Simulation summary

[HSE06//r2SCAN+rVV10] hydroxylated m-HfO2(001) [7.6 bridging OH nm⁻², 7.6 OH nm⁻² → Br], 1.05 nm² supercell: highest occupied state of the slab's upper half relative to the vacuum level = -7.60 eV, CBM of the slab's upper half vs. vacuum = -3.33 eV
[r2SCAN+rVV10] (010)-oriented β-Ga2O3 with a hydroxylated surface (5.8 terminal and 5.8 bridging OH/nm² before exchange) on which bromine has displaced 0.7 OH/nm², 1.37 nm² supercell: highest occupied state of the slab's upper half relative to the vacuum level = -7.18 eV, CBM of the slab's upper half vs. vacuum = -3.76 eV
[r2SCAN+rVV10] amorphous Al2O3 with 2.7 HF nm⁻² adsorbed on the clean surface, 1.11 nm² supercell (remark: a rebuilt layer, which a real surface needn't reach; one patch of a glass that a learned potential made): highest occupied state of the slab's upper half relative to the vacuum level = -7.79 eV, CBM of the slab's upper half vs. vacuum = -3.37 eV
[HSE06//r2SCAN+rVV10] initially bare rutile TiO2(110), after replacing 3.5 O per nm² by 2 F each, 1.15 nm² cell (remark: sensitive to the slab's thickness): highest occupied state of the slab's upper half relative to the vacuum level = -9.43 eV, CBM of the slab's upper half vs. vacuum = -5.85 eV
[r2SCAN+rVV10] originally bare a-InGaZnO4 slab with 1.7 S atoms/nm² substituted on O sites, 1.16 nm² supercell (remark: one patch of a glass that a learned potential made): highest occupied state of the slab's upper half relative to the vacuum level = -7.07 eV, CBM of the slab's upper half vs. vacuum = -5.32 eV
[r2SCAN+rVV10] Si0.5Ge0.5(100), with OH on each dimer's Si and H on its Ge, on alternate sides of the row, after replacing 1.6 OH per nm² by F, 1.23 nm² supercell (remark: one random arrangement of the alloy; this method missed its lab check on level shifts): highest occupied state of the slab's upper half relative to the vacuum level = -5.17 eV, CBM of the slab's upper half vs. vacuum = -3.85 eV
[HSE06//r2SCAN+rVV10] Si(100)-(2×1) slab, one OH plus one H per dimer, every OH on the same row side, after F substitution of 1.7 OH per square nanometre, 1.18 nm² supercell (remark: r2SCAN+rVV10 missed its lab check on level shifts): highest occupied state of the slab's upper half relative to the vacuum level = -5.68 eV, CBM of the slab's upper half vs. vacuum = -3.91 eV
[HSE06//r2SCAN+rVV10] AlN(10-10) + 6.5 Cl/nm² (adsorbed on the bare surface), 0.93 nm² supercell (remark: a rebuilt layer, which a real surface needn't reach): highest occupied state of the slab's upper half relative to the vacuum level = -7.38 eV, CBM of the slab's upper half vs. vacuum = -3.64 eV
[HSE06//r2SCAN+rVV10] initially bare α-quartz SiO2(0001), closed by siloxane bridges, after adsorbing 1.4 HCl per nm², 1.44 nm² cell (remark: a rebuilt layer, which a real surface needn't reach): highest occupied state of the slab's upper half relative to the vacuum level = -9.27 eV, CBM of the slab's upper half vs. vacuum = -1.28 eV
[r2SCAN+rVV10] NH2/NH-bearing a-Si3N4 + 0.9 HCl(ads)/nm² in a rearranged geometry, 1.16 nm² supercell (remark: a rebuilt layer, which a real surface needn't reach; one patch of a glass that a learned potential made): highest occupied state of the slab's upper half relative to the vacuum level = -4.96 eV, CBM of the slab's upper half vs. vacuum = -0.87 eV
[HSE06//r2SCAN+rVV10] initially bare InP(110), after adsorbing 1.4 F per nm², 1.47 nm² cell (remark: r2SCAN+rVV10 missed its lab check on level shifts): highest occupied state of the slab's upper half relative to the vacuum level = -6.02 eV, CBM of the slab's upper half vs. vacuum = -4.18 eV
[r2SCAN+rVV10] hydroxylated rutile SnO2(110), with 4.7 terminal OH and 4.7 bridging OH per nm², after adsorbing 0.8 HF per nm², 1.29 nm² supercell (remark: sensitive to the slab's thickness): highest occupied state of the slab's upper half relative to the vacuum level = -7.59 eV, CBM of the slab's upper half vs. vacuum = -5.30 eV